* alpha-cristobalite SiO2 (101) surface carrying 4.9 × 10¹⁴ single silanols/cm², band of the antisymmetric Si-O stretch of O bonded to two Si (one mode per cell) at the reacting site before the step O-SiMe3* + BCl3 → O-BCl2* + SiMe3Cl (earlier: SiMe3(NMe2) binds at O-H and loses NMe2 as HNMe2), 1.6 nm² supercell: rev-vdW-DF2 (remark: not checked against measurements) infrared intensity (per cell, field normal to the surface) 380 km/mol
* non-crystalline In–Ga–Zn oxide with [In]:[Ga]:[Zn] = 1:3:6, O atom (bonded to 1 In, 2 Ga and 1 Zn; 2.85 Å from the defect) at an O vacancy holding two H (charge +2; as one H on metal and a hydroxyl; the missing O was bonded to 2 Ga and 1 Zn; nearest metals Ga at 1.8 Å, Ga at 1.9 Å, Zn at 2.6 Å, Zn at 3.2 Å and Ga at 3.4 Å): LAK on r2SCAN geometries (remark: such values missed their lab check; a learned potential made the glass) quadrupole coupling C_Q of ¹⁷O -4.04 MHz
* clean Au(111) single-crystal surface, ordered monolayer of the carboxylic acid C11H5F17O2 (R-COOH → RCOO* + ½ H2, R = 1H,1H,2H,2H-perfluorodecyl): optB88-vdW on rev-vdW-DF2 geometries (remark: not checked against measurements; without the herringbone reconstruction; a small difference, which magnifies errors) reaction energy per added molecule (on going from 2.29 to 2.75 per nm², negative if favourable) -0.8 eV, reaction energy per added molecule (on going from 2.75 to 3.43 per nm², negative if favourable) -1.4 eV
* bare wurtzite ZnO(10-10), ordered monolayer of the carboxylic acid C13H23F3O2 (R-COOH → RCOO* + H*, R = 12,12,12-trifluorododecyl, H* on a surface anion), 2.98 molecules per nm², 1 per cell: BEEF-vdW on rev-vdW-DF2 geometries (remark: this kind of calculation missed its lab check; such changes were mostly too negative) change in work function on coating (the step in the vacuum level, with no band bending) -0.06 eV
* BCl3/fluorinated MgO(111), 13.1 nm⁻² bridging F, 1.09 intact molecules per nm²: RPBE-D3//r2SCAN+rVV10 (remark: not checked against measurements) adsorption energy (negative if bound) -0.34 eV
* zinc-blende cadmium telluride (F-43m), germanium replacing cadmium (Ge_{Cd}): HSE06 hybrid DFT distance from the Ge atom to its nearest neighbour, Te (charge +2) 2.64 Å, displacement of the Ge atom from the lattice site (charge +2) 0.01 Å, distance from the Ge atom to its nearest neighbour, Te (charge +1) 2.74 Å, displacement of the Ge atom from the lattice site (charge +1) 0.08 Å
* HfO2/SiO2/Si0.75Ge0.25(001) (channel strained to Si), added Cl atom (bonded to 1 Si at 2.07 Å; 1.5 Å into the amorphous SiO2 from the Si0.75Ge0.25/SiO2 interface at the channel's upper face) at a Si dangling bond (backed by two Si and one Ge) with added Cl (charge 0; 0.5 Å into the amorphous SiO2 from the Si0.75Ge0.25/SiO2 interface at the channel's upper face) in a stack: HSE06 ΔSCF (remark: atoms' shifts narrowly missed their lab check; one small model of the interface; the alloy is an ordered stand-in) core-level Cl 2p3/2 binding energy (from the valence band maximum of Si0.75Ge0.25, calibrated to one measured line) 198.67 eV
* amorphous ternary oxide containing gallium and zinc in a mole ratio of 1 to 1, O atom (bonded to 3 Ga; 3.52 Å from the defect) at interstitial H (charge -1; as a hydroxyl; nearest metals Ga at 2.4 Å, Zn at 2.5 Å, Zn at 2.5 Å, Ga at 2.8 Å and Ga at 3.0 Å): r2SCAN meta-GGA (remark: not checked against measurements; a learned potential made the glass; metals trap two of the electrons; without the cell's charged background, about 0.2 eV higher per unit of positive charge; with the core hole its sign may differ) initial-state O 1s binding-energy shift (relative to its element's mean in the defect-free film) 0.18 eV, initial-state O 1s binding-energy shift (relative to the same atom without the defect) -0.21 eV
* the first transition state in the aqueous cleavage of the Si-O bond of Si(OSiH3)(OH)2-OSiH3 (a cluster model of SiO2) by H3PO4, 4 further explicit waters, etchant at 1 mol/L, associative path; at this point: Si-O forms: B3LYP-D4/C-PCM Si-O distance (bond to the leaving group) 1.653 Å, magnitude of the imaginary frequency 101 cm-1, Si-O distance (forming bond) 2.173 Å, angle between the forming bond and the bond to the leaving group 85 degrees
* the gas-phase ligand exchange ZrH2Cl2 + AlH3 → ZrH3Cl + AlH2Cl: ωB97X-D3(BJ) Zr-Cl distance (reacting bond in the first reactant) 2.32 Å, Zr-Cl Mayer bond order (reacting bond in the first reactant) 1.11, Hirshfeld charge on the Zr in the first reactant 0.67 e, Al-H distance (reacting bond in the second reactant) 1.59 Å, Al-H Mayer bond order (reacting bond in the second reactant) 0.95, Hirshfeld charge on the Al in the second reactant 0.49 e
* (001) face of silicon (2×1 structure, rest of the surface covered with H), band of the antisymmetric Ge-H stretch of GeH3 bonded to Si (2 modes per cell) at the reacting site after the step Ge2H6(g) → GeH3* + GeH3* (at the two atoms of one dimer (bare Si and bare Sn)), 2.4 nm² supercell: DFT (PBEsol) (remark: the product may have lower forms) harmonic wavenumber (intensity-weighted mean) 2080 cm-1
* a-Y2Si2O7, one Kr atom: PBE0-D3(BJ) on r2SCAN+rVV10 geometries (remark: not checked against measurements; a learned potential made the glass) solution energy at the lowest site (from the free gas, negative if bound, median over 5 cells) 0.85 eV
* added Hf atom in a-Ni60Nb40, largest interstitial voids as initial sites, relaxed, arithmetic mean over sites: r2SCAN meta-GGA (remark: this method missed its lab check; a learned potential made the glass; single hops understate the barrier to diffusion) barrier of the easiest single hop 1.87 eV
* the reaction HCO* → CO* + H* on Al-terminated NiAl(100): RPBE//rev-vdW-DF2 activation barrier from the adsorbed reactant 1.98 eV
* zirconium diboride (P6/mmm), manganese replacing zirconium (Mn_{Zr}), rich limits from the elemental reference phases or the onset of spontaneous vacancy formation, neglecting secondary compound phases: RPBE on r2SCAN geometries (remark: not checked against measurements; may not be converged with the cell's size) solution energy (Zr-rich, Mn from bulk Mn) 3.17 eV, solution energy (B-rich, Mn from bulk Mn) 0.19 eV
* Rh(acac)(CO)2* → Rh(CH3C(O)CHC(CH2)O)(CO)2* + H* on Rh(211) with 5.6 preadsorbed Al atoms per nm², 1.78 nm² cell, acac: acetylacetonate: RPBE//rev-vdW-DF2 energy of the transition state relative to the gas-phase reactant -1.56 eV
* cobalt monosilicide (P213), B20 structure, shear on the (001) plane in the [100] direction, all other stress components relaxed to zero: r2SCAN meta-GGA true shear stress (at 1.4% shear strain) 1.89 GPa, true shear stress (at 3.5% shear strain) 4.71 GPa, true shear stress (at 7% shear strain) 9.22 GPa, true shear stress (at 10.5% shear strain) 13.3 GPa, true shear stress (at 14% shear strain) 16.6 GPa, true shear stress (at 17.5% shear strain) 18.7 GPa
* rock-salt AlN co-doped with 12.5 at.% Be and 12.5 at.% Ge (cation basis), stress-free, Al36Be6Ge6N48 SQS supercell, one configuration: DFT (PBEsol) (remark: the same calculation in HSE06 missed its lab check) calculated band gap (counting any defect levels) 2.60 eV
* amorphous In-Ga-Zn oxide (In:Ga:Zn = 3:1:1), O atom (bonded to 2 In and 1 Ga; 3.28 Å from the defect) at an O vacancy with one H 4.0 Å away (charge -1; as H on metal; the missing O was bonded to 2 In and 2 Zn; the metals nearest to the vacant site are Ga at 1.6 Å, In at 1.6 Å, Zn at 2.1 Å, Ga at 3.2 Å and Zn at 3.4 Å): r2SCAN meta-GGA (remark: such values missed their lab check; a learned potential made the glass; it may ionize in a larger cell; metals trap two of the electrons, and in HSE06 such forms are almost never as stable as charge +1) quadrupole coupling C_Q of ¹⁷O 2.21 MHz, field-gradient asymmetry η 0.17
* crystalline SiGe (F-43m) containing 6.25 Se_Ge impurities per hundred Ge sites (1.5×10²¹ cm⁻³), chemically ordered alloy, periodic neutral impurities, r2SCAN lattice of the undoped host, spin-orbit coupling neglected: TASK on r2SCAN geometries (remark: not checked against measurements; its carriers are neither clearly free nor bound) shift of the valence band edge on doping (aligned at the host's cores) -0.203 eV, spectral weight kept by the valence band edge 94 %, share of the valence band edge on Se 3.4 %
* GaEt3 adsorbed on amorphous Al2O3 with 7.2 F per nm², coverage 0.90 per nm², intact: r2SCAN+rVV10 (remark: one small patch, and a learned potential made the glass; the surface is metastable, as it has a lower form; a bond of the surface opens) shortest bond from adsorbate Ga to surface O 2.16 Å, shortest bond from adsorbate C to surface Al 2.08 Å, largest change in Ga-C bond length on adsorption 0.300 Å, largest change in C-C bond length on adsorption 0.013 Å, largest change in C-H bond length on adsorption -0.011 Å
* HF-mediated Si–O bond scission in the SiO2 model cluster Si(OH)2F-OSi(OH)3 in water, associative pathway, 2 additional explicit waters, etchant concentration 1 mol/L: DLPNO-CCSD(T)/CBS//B3LYP-D4 plus ωB97M-V/SMD solvation (remark: this method missed its lab check) Gibbs energy of the reactant complex relative to the separated reactants (25 °C) 25.1 kJ/mol, Gibbs energy of the first transition state relative to the separated reactants (Si-F forms and H transfer, 25 °C) 53.3 kJ/mol, Gibbs energy of the first intermediate relative to the separated reactants (adduct, 25 °C) 38.3 kJ/mol, Gibbs energy of the second transition state relative to the separated reactants (H transfer, 25 °C) 47.4 kJ/mol, Gibbs energy of the second intermediate relative to the separated reactants (adduct, 25 °C) 37.5 kJ/mol, Gibbs energy of the third transition state relative to the separated reactants (Si-O breaks, 25 °C) 42.1 kJ/mol
* the reaction Ru(Me-amd)2(CO)2* → Ru(Me-amd)(CO)2* + Me-amd* on Ru(0001) precovered with 1.3 Me-amd per nm², 1.59 nm² cell, Me-amd: N,N'-dimethylacetamidinate: RPBE//rev-vdW-DF2 (remark: the search may have missed a lower arrangement of the layer) activation barrier from the adsorbed reactant 0.31 eV, energy of the transition state relative to the gas-phase reactant 0.26 eV
* second intermediate in the cleavage of the Al–N bond of the AlN cluster model Al(OH)F(H2O)-NHAl(OH)2(H2O) by HF2⁻ in aqueous solution, 3 further explicit waters, etchant at 1 mol/L, a path on which the metal first binds the new group; at this point: with the bond whole and a new group other than water on the metal: B3LYP-D4/C-PCM Al-N distance (bond to the leaving group) 2.025 Å